Relaxed structures from a DFT study of Mo on Si's site at the C core of the 90° Shockley partial in SiC (F-43m)

They can include metastable forms and reference structures, such as a clean host or a free molecule. Learned potentials proposed many of the starting structures, and made any amorphous part.

The defect in the perfect supercell (C288MoSi287, charge -2, net moment 2 μB), relaxed in r2SCAN:
576
Lattice="16.0065 -15.0911 0 16.0065 15.0911 0 0 0 12.3218" pbc="T T T"
C 16.007 -13.205 0
Si 17.785 -12.577 0.001
C 12.449 -10.687 0.001
C 17.783 -10.691 0.001
Si 14.227 -10.06 0.001
Si 19.56 -10.064 0.001
C 8.892 -8.173 0
C 14.226 -8.174 0.001
C 19.556 -8.178 0.001
Si 10.67 -7.545 0
Si 16.004 -7.547 0.001
Si 21.334 -7.55 0.002
C 10.67 -5.659 0
C 16.003 -5.661 0.001
C 21.313 -5.661 0.012
Si 7.115 -5.03 0
Si 12.449 -5.031 0
Si 17.78 -5.032 0.002
Si 23.087 -5.034 0.017
C 7.115 -3.144 0
C 12.449 -3.146 0
C 17.783 -3.145 0
C 23.117 -3.143 0.003
C 28.46 -3.143 0
Si 3.559 -2.516 0
Si 8.893 -2.516 0
Si 14.228 -2.517 0
Si 19.562 -2.516 0.001
Si 24.89 -2.485 0.014
C 3.558 -0.63 0
C 8.893 -0.631 0
C 14.229 -0.632 0
C 19.563 -0.629 0
C 24.892 -0.603 0.011
C 30.238 -0.627 0.001
Si 0.002 0 0.001
Si 5.336 -0.002 0.001
Si 10.672 -0.003 0
Si 16.007 -0.002 0
Si 21.341 0.001 0.001
Si 26.678 0.009 0.002
C 5.335 1.883 0.001
C 10.672 1.883 0
C 16.007 1.884 0
C 21.342 1.888 0
C 26.677 1.893 0.001
Si 7.114 2.511 0.001
Si 12.451 2.51 0
Si 17.785 2.514 0
Si 23.119 2.52 0.001
Si 28.457 2.518 0
C 7.112 4.396 0
C 12.452 4.395 0.001
C 17.786 4.401 0
C 23.119 4.405 0.001
Si 8.892 5.023 0.002
Si 14.229 5.028 0.001
Si 19.564 5.03 0
Si 24.898 5.032 0.001
C 8.891 6.909 0.003
C 14.23 6.914 0
C 19.565 6.916 0
Si 10.681 7.515 0.019
Si 16.009 7.544 0
Si 21.343 7.546 0
C 16.012 9.431 0.001
C 21.344 9.432 0
Si 12.479 10.057 0.018
Si 17.789 10.06 0
C 17.788 11.947 0
Si 14.233 12.577 0.001
C 10.738 9.378 0.12
Si 15.117 -12.576 1.541
C 15.116 -10.69 1.541
C 20.452 -10.691 1.541
Si 11.559 -10.06 1.541
Si 16.894 -10.062 1.541
C 11.559 -8.174 1.541
C 16.892 -8.176 1.541
C 22.229 -8.176 1.54
Si 8.003 -7.545 1.54
Si 13.337 -7.546 1.541
Si 18.669 -7.547 1.542
C 8.004 -5.659 1.54
C 13.337 -5.66 1.541
C 18.663 -5.661 1.545
C 24.006 -5.661 1.545
Si 9.782 -5.031 1.54
Si 15.114 -5.032 1.541
Si 20.437 -5.031 1.548
C 4.448 -3.144 1.54
C 9.782 -3.145 1.54
C 15.116 -3.146 1.54
C 20.448 -3.144 1.543
C 25.787 -3.143 1.542
Si 6.226 -2.516 1.541
Si 11.56 -2.517 1.54
Si 16.894 -2.517 1.54
Si 22.227 -2.513 1.543
Si 27.567 -2.516 1.54
C 0.891 -0.629 1.541
C 6.226 -0.63 1.541
C 11.561 -0.631 1.54
C 16.895 -0.63 1.54
C 22.229 -0.626 1.542
C 27.566 -0.628 1.54
Si 2.669 0 1.541
Si 8.004 -0.002 1.541
Si 13.34 -0.004 1.54
Si 18.674 0 1.54
Si 24.004 0.013 1.547
Si 29.346 0 1.54
C 2.668 1.886 1.541
C 8.004 1.883 1.541
C 13.341 1.882 1.54
C 18.674 1.886 1.54
C 24.006 1.896 1.544
C 29.345 1.886 1.54
Si 4.446 2.514 1.54
Si 9.783 2.511 1.541
Si 15.118 2.512 1.54
Si 20.452 2.516 1.54
Si 25.787 2.519 1.542
C 9.784 4.396 1.542
C 15.119 4.399 1.54
C 20.453 4.402 1.54
C 25.787 4.405 1.541
Si 6.224 5.029 1.54
Si 11.567 5.014 1.547
Si 16.897 5.029 1.54
Si 22.231 5.033 1.541
C 16.898 6.915 1.54
C 22.232 6.918 1.54
Si 8.002 7.544 1.541
Si 13.346 7.539 1.545
Si 18.677 7.545 1.54
C 18.678 9.431 1.54
Si 15.132 10.059 1.547
Si 20.455 10.061 1.54
C 15.122 11.947 1.542
Si 16.899 12.576 1.541
Si 25.788 -5.034 1.571
C 11.573 6.892 1.555
C 13.363 9.428 1.555
C 16.006 -13.206 3.081
Si 17.785 -12.577 3.081
C 12.448 -10.69 3.081
C 17.784 -10.69 3.081
Si 14.226 -10.062 3.081
Si 19.563 -10.062 3.081
C 8.892 -8.173 3.081
C 14.226 -8.175 3.081
C 19.561 -8.175 3.081
Si 10.67 -7.545 3.081
Si 16.004 -7.547 3.081
Si 21.34 -7.546 3.081
C 10.67 -5.66 3.081
C 16.001 -5.661 3.082
C 21.336 -5.659 3.082
Si 7.115 -5.03 3.081
Si 12.448 -5.032 3.081
Si 17.778 -5.032 3.083
Si 23.116 -5.031 3.084
C 7.115 -3.144 3.081
C 12.449 -3.146 3.081
C 17.782 -3.145 3.081
C 23.118 -3.143 3.081
C 28.457 -3.146 3.08
Si 3.56 -2.515 3.081
Si 8.893 -2.516 3.081
Si 14.227 -2.518 3.08
Si 19.56 -2.514 3.082
Si 24.896 -2.512 3.082
C 3.559 -0.629 3.081
C 8.893 -0.63 3.081
C 14.229 -0.632 3.08
C 19.561 -0.628 3.081
C 24.896 -0.625 3.082
C 30.235 -0.63 3.081
Si 0.001 -0.001 3.081
Si 5.337 -0.001 3.081
Si 10.672 -0.003 3.081
Si 16.006 -0.002 3.08
Si 21.339 0.002 3.081
Si 26.676 0 3.081
C 5.336 1.886 3.081
C 10.673 1.882 3.081
C 16.008 1.884 3.08
C 21.34 1.888 3.081
C 26.676 1.887 3.081
Si 7.115 2.514 3.081
Si 12.453 2.507 3.083
Si 17.785 2.514 3.08
Si 23.118 2.521 3.083
Si 28.455 2.515 3.081
C 7.115 4.401 3.081
C 12.455 4.39 3.085
C 17.786 4.4 3.08
C 23.119 4.406 3.082
Si 8.894 5.028 3.081
Si 14.232 5.025 3.082
Si 19.564 5.03 3.08
Si 24.898 5.032 3.081
C 8.895 6.915 3.081
C 14.235 6.911 3.083
C 19.566 6.917 3.08
Si 10.675 7.54 3.084
Si 16.012 7.543 3.082
Si 21.343 7.547 3.08
C 10.676 9.429 3.1
C 16.018 9.43 3.084
C 21.345 9.433 3.08
Si 12.455 10.058 3.085
Si 17.793 10.06 3.082
C 17.789 11.947 3.081
Si 14.23 12.575 3.08
Si 15.117 -12.577 4.621
C 15.116 -10.691 4.621
C 20.453 -10.69 4.621
Si 11.559 -10.061 4.621
Si 16.895 -10.062 4.621
C 11.559 -8.175 4.621
C 16.894 -8.175 4.621
C 22.231 -8.175 4.621
Si 8.003 -7.544 4.621
Si 13.337 -7.546 4.621
Si 18.672 -7.546 4.621
C 8.004 -5.659 4.621
C 13.336 -5.66 4.621
C 18.67 -5.66 4.621
C 24.008 -5.659 4.622
Si 9.782 -5.031 4.621
Si 15.113 -5.032 4.621
Si 20.448 -5.03 4.621
Si 25.788 -5.031 4.621
C 4.449 -3.144 4.621
C 9.782 -3.145 4.621
C 15.115 -3.146 4.621
C 20.45 -3.144 4.621
C 25.787 -3.143 4.62
Si 6.227 -2.515 4.621
Si 11.56 -2.517 4.621
Si 16.893 -2.516 4.621
Si 22.228 -2.514 4.621
Si 27.567 -2.517 4.62
C 0.89 -0.63 4.621
C 6.226 -0.629 4.621
C 11.561 -0.632 4.621
C 16.895 -0.63 4.621
C 22.229 -0.627 4.621
C 27.566 -0.629 4.621
Si 2.669 0 4.621
Si 8.005 -0.001 4.621
Si 13.34 -0.005 4.621
Si 18.672 0 4.621
Si 24.007 0.003 4.621
Si 29.345 -0.001 4.621
C 2.668 1.886 4.621
C 8.004 1.885 4.621
C 13.342 1.878 4.621
C 18.673 1.886 4.621
C 24.008 1.89 4.62
C 29.345 1.886 4.621
Si 4.447 2.515 4.621
Si 9.783 2.512 4.621
Si 15.119 2.511 4.621
Si 20.451 2.517 4.621
Si 25.787 2.516 4.621
C 9.784 4.399 4.621
C 15.121 4.397 4.621
C 20.452 4.403 4.621
C 25.787 4.403 4.621
Si 6.225 5.03 4.621
Si 11.565 5.023 4.621
Si 16.899 5.028 4.621
Si 22.23 5.034 4.621
C 11.566 6.91 4.621
C 16.901 6.914 4.621
C 22.231 6.919 4.621
Si 8.004 7.545 4.621
Si 13.344 7.541 4.621
Si 18.678 7.545 4.621
C 13.347 9.428 4.621
C 18.682 9.431 4.621
Si 15.125 10.058 4.621
Si 20.457 10.061 4.621
C 15.12 11.945 4.621
Si 16.898 12.575 4.621
C 10.675 9.428 6.142
C 16.006 -13.206 6.161
Si 17.785 -12.577 6.161
C 12.448 -10.69 6.161
C 17.784 -10.69 6.161
Si 14.227 -10.062 6.161
Si 19.563 -10.062 6.161
C 8.892 -8.173 6.161
C 14.226 -8.175 6.161
C 19.562 -8.175 6.161
Si 10.67 -7.545 6.161
Si 16.003 -7.547 6.161
Si 21.34 -7.546 6.161
C 10.67 -5.66 6.161
C 16.001 -5.661 6.16
C 21.337 -5.659 6.16
Si 7.115 -5.03 6.161
Si 12.448 -5.032 6.161
Si 17.778 -5.031 6.16
Si 23.116 -5.03 6.16
C 7.115 -3.144 6.161
C 12.449 -3.146 6.161
C 17.782 -3.145 6.161
C 23.118 -3.143 6.16
C 28.457 -3.146 6.161
Si 3.56 -2.515 6.161
Si 8.893 -2.516 6.161
Si 14.227 -2.518 6.162
Si 19.56 -2.515 6.16
Si 24.897 -2.511 6.158
C 3.559 -0.629 6.161
C 8.893 -0.63 6.161
C 14.229 -0.632 6.162
C 19.561 -0.628 6.16
C 24.896 -0.625 6.16
C 30.235 -0.63 6.161
Si 0 -0.001 6.161
Si 5.337 0 6.161
Si 10.672 -0.003 6.161
Si 16.006 -0.002 6.162
Si 21.339 0.002 6.16
Si 26.676 0.001 6.161
C 5.336 1.886 6.161
C 10.673 1.882 6.161
C 16.008 1.884 6.162
C 21.34 1.888 6.16
C 26.676 1.888 6.161
Si 7.115 2.514 6.161
Si 12.453 2.507 6.16
Si 17.785 2.514 6.162
Si 23.118 2.521 6.159
Si 28.455 2.515 6.161
C 7.115 4.401 6.161
C 12.455 4.39 6.158
C 17.786 4.4 6.162
C 23.119 4.406 6.16
Si 8.894 5.028 6.161
Si 14.232 5.025 6.16
Si 19.564 5.03 6.161
Si 24.898 5.032 6.161
C 8.894 6.915 6.161
C 14.235 6.911 6.159
C 19.566 6.917 6.162
Si 10.675 7.54 6.157
Si 16.012 7.543 6.16
Si 21.343 7.547 6.161
C 16.019 9.43 6.157
C 21.345 9.433 6.161
Si 12.455 10.058 6.157
Si 17.793 10.06 6.159
C 17.789 11.947 6.16
Si 14.23 12.575 6.161
Si 15.117 -12.576 7.701
C 15.116 -10.69 7.701
C 20.452 -10.691 7.702
Si 11.559 -10.059 7.701
Si 16.894 -10.062 7.701
C 11.559 -8.174 7.701
C 16.892 -8.176 7.701
C 22.23 -8.175 7.702
Si 8.003 -7.545 7.701
Si 13.337 -7.546 7.701
Si 18.669 -7.547 7.7
C 8.004 -5.659 7.702
C 13.337 -5.66 7.701
C 18.663 -5.661 7.698
C 24.007 -5.659 7.7
Si 9.782 -5.031 7.702
Si 15.115 -5.032 7.701
Si 20.438 -5.031 7.695
Si 25.791 -5.03 7.671
C 4.448 -3.144 7.701
C 9.782 -3.145 7.701
C 15.116 -3.146 7.702
C 20.448 -3.144 7.699
C 25.788 -3.141 7.697
Si 6.226 -2.516 7.701
Si 11.56 -2.517 7.702
Si 16.894 -2.517 7.702
Si 22.227 -2.513 7.699
Si 27.568 -2.515 7.701
C 0.891 -0.629 7.701
C 6.226 -0.63 7.701
C 11.561 -0.631 7.702
C 16.895 -0.63 7.702
C 22.228 -0.626 7.699
C 27.566 -0.628 7.702
Si 2.669 0 7.701
Si 8.004 -0.002 7.701
Si 13.34 -0.004 7.702
Si 18.674 0 7.702
Si 24.003 0.014 7.694
Si 29.346 0 7.702
C 2.668 1.886 7.701
C 8.004 1.883 7.701
C 13.341 1.882 7.702
C 18.674 1.886 7.702
C 24.006 1.897 7.697
C 29.345 1.887 7.701
Si 4.447 2.514 7.701
Si 9.783 2.511 7.701
Si 15.118 2.512 7.702
Si 20.452 2.516 7.701
Si 25.787 2.519 7.7
C 9.784 4.396 7.7
C 15.119 4.399 7.702
C 20.453 4.402 7.702
C 25.787 4.405 7.701
Si 6.225 5.029 7.702
Si 11.566 5.016 7.695
Si 16.897 5.029 7.702
Si 22.231 5.033 7.701
C 11.572 6.894 7.687
C 16.898 6.915 7.702
C 22.232 6.918 7.702
Si 8.003 7.544 7.702
Si 13.347 7.54 7.697
Si 18.677 7.545 7.702
C 13.365 9.428 7.687
C 18.678 9.431 7.701
Si 15.133 10.059 7.695
Si 20.455 10.061 7.702
C 15.123 11.947 7.7
Si 16.9 12.576 7.7
C 10.743 9.386 9.123
C 16.007 -13.205 9.241
Si 17.785 -12.577 9.241
C 12.449 -10.687 9.241
C 17.783 -10.691 9.241
Si 14.227 -10.06 9.242
Si 19.56 -10.064 9.242
C 8.892 -8.173 9.242
C 14.226 -8.174 9.241
C 19.556 -8.178 9.241
Si 21.334 -7.551 9.24
Si 10.67 -7.545 9.242
Si 16.004 -7.546 9.242
C 10.67 -5.659 9.242
C 16.003 -5.66 9.241
C 21.315 -5.662 9.231
Si 7.115 -5.03 9.242
Si 12.449 -5.031 9.242
Si 17.78 -5.032 9.241
Si 23.088 -5.033 9.228
C 7.115 -3.144 9.242
C 12.449 -3.146 9.242
C 17.783 -3.145 9.242
C 23.117 -3.142 9.239
C 28.462 -3.141 9.239
Si 3.559 -2.516 9.242
Si 8.893 -2.516 9.242
Si 14.228 -2.517 9.242
Si 19.562 -2.516 9.241
Si 24.89 -2.484 9.224
C 3.558 -0.63 9.241
C 8.893 -0.631 9.242
C 14.229 -0.632 9.242
C 19.563 -0.629 9.242
C 24.89 -0.602 9.23
C 30.238 -0.626 9.242
Si 0.002 0.001 9.241
Si 5.336 -0.002 9.241
Si 10.672 -0.003 9.242
Si 16.007 -0.002 9.242
Si 21.341 0.001 9.241
Si 26.678 0.009 9.24
C 5.335 1.884 9.242
C 10.672 1.883 9.242
C 16.007 1.884 9.242
C 21.342 1.888 9.242
C 26.677 1.893 9.241
Si 7.114 2.511 9.241
Si 12.451 2.51 9.242
Si 17.785 2.514 9.242
Si 23.119 2.52 9.241
Si 28.457 2.519 9.241
C 7.113 4.396 9.241
C 12.452 4.395 9.241
C 17.786 4.401 9.242
C 23.12 4.405 9.241
Si 8.893 5.024 9.241
Si 14.229 5.028 9.242
Si 19.564 5.03 9.242
Si 24.898 5.033 9.241
C 8.892 6.911 9.242
C 14.23 6.914 9.241
C 19.565 6.916 9.242
Si 10.683 7.518 9.224
Si 16.009 7.545 9.242
Si 21.343 7.546 9.242
C 16.013 9.431 9.241
C 21.344 9.432 9.242
Si 12.481 10.06 9.223
Si 17.789 10.06 9.242
C 17.788 11.947 9.241
Si 14.233 12.578 9.24
Si 15.12 -12.572 10.782
C 15.117 -10.688 10.782
C 20.446 -10.699 10.782
Si 11.56 -10.059 10.782
Si 16.895 -10.061 10.782
C 11.559 -8.174 10.782
C 16.892 -8.175 10.782
C 22.211 -8.198 10.781
Si 8.003 -7.545 10.782
Si 13.338 -7.546 10.782
Si 18.67 -7.547 10.782
C 8.004 -5.659 10.782
C 13.337 -5.66 10.782
C 18.666 -5.661 10.782
C 23.869 -5.713 10.786
Si 9.782 -5.031 10.782
Si 15.115 -5.032 10.782
Si 20.442 -5.032 10.783
Mo 25.787 -5.03 10.782
C 4.448 -3.144 10.782
C 9.782 -3.145 10.782
C 15.117 -3.146 10.782
C 20.451 -3.145 10.782
C 25.79 -2.993 10.777
Si 6.226 -2.516 10.782
Si 11.56 -2.517 10.782
Si 16.895 -2.517 10.782
Si 22.23 -2.515 10.782
Si 27.586 -2.485 10.78
C 0.89 -0.63 10.782
C 6.225 -0.63 10.782
C 11.561 -0.631 10.782
C 16.896 -0.63 10.782
C 22.231 -0.628 10.782
C 27.581 -0.602 10.783
Si 2.668 -0.002 10.782
Si 8.004 -0.002 10.782
Si 13.34 -0.003 10.782
Si 18.674 -0.001 10.782
Si 24.007 0.01 10.781
Si 29.355 0.013 10.782
C 2.666 1.883 10.782
C 8.004 1.883 10.782
C 13.34 1.882 10.782
C 18.674 1.886 10.782
C 24.008 1.894 10.782
C 29.35 1.895 10.781
Si 4.444 2.51 10.782
Si 9.783 2.511 10.782
Si 15.118 2.513 10.782
Si 20.453 2.516 10.782
Si 25.788 2.52 10.782
C 9.782 4.397 10.782
C 15.119 4.399 10.782
C 20.453 4.402 10.782
C 25.788 4.405 10.782
Si 6.216 5.016 10.781
Si 11.563 5.023 10.782
Si 16.897 5.029 10.782
Si 22.231 5.032 10.782
C 11.563 6.91 10.782
C 16.898 6.916 10.782
C 22.232 6.918 10.782
Si 7.98 7.516 10.784
Si 13.341 7.543 10.782
Si 18.676 7.545 10.782
C 13.345 9.431 10.782
C 18.678 9.431 10.782
Si 15.124 10.06 10.782
Si 20.455 10.061 10.782
C 15.121 11.947 10.781
Si 16.899 12.575 10.782
